Computed values

Q: What does r²SCAN+rVV10 give for amorphous Si55P23Al22 oxide (remark: a learned potential made the glass)?
A: The Cahill-Pohl minimum thermal conductivity at 300 K is 1.0 W m-1 K-1, the high-temperature k_min from the Cahill model is 1.1 W m-1 K-1, the longitudinal sound speed c_L is 5.47 km s⁻¹ and the shear sound velocity is 3.34 km s⁻¹.